{"formula": "V_O–2H complex near the interface of a-HfO2 on a-In2O3", "case": "6.5 Å into the a-In2O3 from interface 1", "xc": "r2SCAN", "remark": "one site in one model; a lower structure may be missing; the passivant doesn't stay bonded at the defect; a nearby site is lower; a lower state of another sort isn't counted; includes a wider rearrangement of the stack; an unsure charge correction; not checked against measurements", "energy required to remove 2 H as free atoms, with EF at the VBM of amorphous In2O3 [eV]": 10.19, "Eb relative to 2 free H atoms (positive if bound), EF at midgap of a-In2O3 [eV]": 9.06, "−ΔE for the capture of 2 free H atoms, EF at the CBM of a-In2O3 [eV]": 7.94}
{"formula": "single Cu adatom on θ-TaN(0001), with a full layer of NH in the places of the next N", "xc": "transition-state theory on rev-vdW-DF2", "remark": "the same calculation in r2SCAN+rVV10 missed its lab check on barriers; an idealized termination", "jump rate per path along the easiest diffusion direction at 25 °C [s⁻¹]": 1.9e+07, "jump rate per path along the easiest diffusion direction at 100 °C [s⁻¹]": 2.6e+08, "jump rate per path along the easiest diffusion direction at 250 °C [s⁻¹]": 5.2e+09, "jump rate per path along the easiest diffusion direction at 400 °C [s⁻¹]": 2.7e+10}
{"formula": "CoSi2(110) slab with one Ru atom substituted at the Si site 1.9 Å below its Co/Si-terminated surface", "xc": "BEEF-vdW on rescaled rev-vdW-DF2 geometries", "remark": "the same calculation in rev-vdW-DF2 missed its lab check on pure metals", "Ru-for-Si substitution energy vs. solid ruthenium and silicon [eV]": 0.91, "segregation energy relative to the equivalent site 3.8 Å below the surface (negative if this site is favored) [eV]": 0.09}
{"formula": "gaseous BiI", "case": "name: bismuth monoiodide", "xc": "PBE0-D3(BJ)//ωB97X-D3(BJ)", "remark": "not checked against measurements; probably a little low, as the bonds to iodine come out too short", "vertical EA [eV]": 1.53}
{"formula": "low-density amorphous structure of InGaZnO4 at 5.53 grams per cubic centimetre", "case": "O atom (bonded to 1 In, 1 Ga and 2 Zn; 3.28 Å from the defect) at interstitial H (charge -1; as a hydroxyl; nearest metals Zn at 2.5 Å, Zn at 2.5 Å, In at 2.6 Å, Ga at 2.7 Å and Ga at 2.9 Å)", "xc": "r2SCAN", "remark": "not checked against measurements; a learned potential made the glass; metals trap two of the electrons, and in HSE06 such forms are almost never as stable as charge +1; without the cell's charged background, about 0.2 eV higher per unit of positive charge; with the core hole its sign may differ", "O 1s binding energy shift in the initial-state approximation, relative to the O mean in the pristine film [eV]": 0.10, "defect-induced initial-state shift in the O 1s binding energy of the same atom [eV]": 0.05}
{"formula": "gas-phase dissociation c-C4F8O⁻ (much stretched) → C4F7O⁻ (SMILES F[C]1OC(F)(F)C(F)(F)C1(F)F) + F", "case": "parent molecule: octafluorotetrahydrofuran", "xc": "ωB97M-V//ωB97X-D3(BJ)", "remark": "not checked against measurements", "ΔE_diss(0 K) [eV]": 3.01}
{"formula": "isolated neutral Cs–W diatomic system", "case": "pair energy minus the sum of the isolated-atom energies, lowest state found", "xc": "scalar-relativistic CCSD(T)", "remark": "not checked against measurements; lacks spin-orbit coupling, which matters here; less sure, as one determinant describes the pair poorly", "E_int at R = 2.6 Å [eV]": -0.432, "E_int at R = 2.8 Å [eV]": -0.923}
{"formula": "surface reaction CH3CH2OH(ads) → CH3CHOH(ads) + H(ads) on Ru(0001) precovered with 1.9 ethylcyclopentadienyl groups per nm²", "case": "slab area 1.59 × 10⁻¹⁴ cm² per cell", "xc": "harmonic transition-state theory on r2SCAN+rVV10//rev-vdW-DF2", "remark": "the same calculation in rev-vdW-DF2 missed its lab check on clean surfaces' barriers", "lg(k_fwd/s⁻¹) at 200 °C": 3.6, "lg(k_fwd/s⁻¹) at 300 °C": 5.2, "lg(k_fwd/s⁻¹) at 400 °C": 6.3, "log₁₀(k_−1/s⁻¹), reverse step, per site with θ = 1 for each reacting adsorbate, T = 300 °C": 2.4, "log10(sr) at 300 °C, with sr the reactive sticking coefficient without blocking by the layer": -4.6}
{"formula": "free-standing (110)-oriented anatase TiO2 film (I41/amd, 6 cation layers thick)", "case": "unpassivated", "xc": "PBEsol on r2SCAN+rVV10 geometries", "remark": "not checked against measurements; these methods wrongly put other TiO2 phases below rutile", "energy relative to bulk rutile (P42/mnm) [meV per cation]": 540.9, "energy of the parent bulk crystal relative to bulk rutile (P42/mnm) [meV per cation]": -63.4}
{"formula": "Cu(100) with 1.0×10¹⁴ Cl/cm² on its terrace", "case": "etch step *Cu + *Cl → CuCl(g) (the Cu is an adatom, and takes Cl from the terrace), periodic surface cell, 1.01 nm² in area", "xc": "transition-state theory on rev-vdW-DF2//r2SCAN+rVV10", "remark": "not checked against measurements; a higher saddle may lie on the way; the products lie above the transition state", "decimal logarithm of the rate constant for surmounting the barrier (s⁻¹) at T = 25 °C": 9.2, "decimal logarithm of the rate constant for surmounting the barrier (s⁻¹) at T = 250 °C": 10.8, "decimal logarithm of the rate constant for surmounting the barrier (s⁻¹) at T = 600 °C": 11.6}
{"formula": "zero-bias junction of w-GaN(0001) with Zr-terminated ZrN(111) on both sides", "case": "8 cation layers, mismatch taken up by straining the rock-salt ZrN, abrupt interfaces, no domain walls", "xc": "r2SCAN+rVV10", "remark": "not checked against measurements", "out-of-plane strain at the film center relative to bulk with the same in-plane lattice parameters [%]": 0.1, "mean out-of-plane polar cation–anion displacement δz in the bulk crystal [Å]": 0.64}
{"formula": "hexafluorobutadiene adsorbed on α-cristobalite SiO2(101) with 2.4 OSiMe3 and 2.4 OH per nm²", "case": "coverage 0.61 per nm², intact", "xc": "r2SCAN+rVV10", "remark": "one of several forms of this termination; at best metastable, as a reacted form is lower in r2SCAN+rVV10", "total Bader charge summed over the adsorbate atoms, net of nuclear charge [e]": -0.04, "ΔE_vac on adsorption [eV]": 0.14}
{"formula": "bare m-HfO2(001) surface", "case": "ordered monolayer of the thiol C6H6S (R-SH → RS* + H*, R = phenyl, H* on a surface anion), packing density 2.53 molecules/nm², 2 per supercell", "xc": "rev-vdW-DF2", "remark": "this kind of calculation missed its lab check; such changes were mostly too negative; includes a rearrangement of the surface", "surface-dipole contribution to the work function change on coating (vacuum-level step, no band bending) [eV]": -0.72}
{"formula": "(Gd, Ta) co-doped monoclinic Hf0.5Zr0.5O2 (P21/c) with 3.12% Gd and 3.12% Ta on the cation sites", "case": "stress-free, Hf15Zr15GdTaO64 SQS supercell, one configuration", "xc": "LDA", "remark": "not checked against measurements", "ε∞ (mean)": 5.16}
{"formula": "gas-phase dissociative electron capture by [GeF4(py)] producing [GeF4]⁻ and neutral pyridine", "case": "py: pyridine", "xc": "ωB97M-V//ωB97X-D3(BJ)", "remark": "not checked against measurements", "0 K thermochemical threshold energy [eV]": -0.69}
{"formula": "TiAs", "sg": "P63/mmc", "case": "r2SCAN structure", "xc": "r2SCAN", "resistivity–mean free path product for transport along a, constant-λ approximation [×10⁻¹⁶ Ω m²]": 20.9, "c-axis ρ₀λ figure of merit in the constant-mean-free-path approximation [×10⁻¹⁶ Ω m²]": 32.4, "ρλ product (constant mean free path, from the direction-averaged conductivity) [×10⁻¹⁶ Ω m²]": 23.7}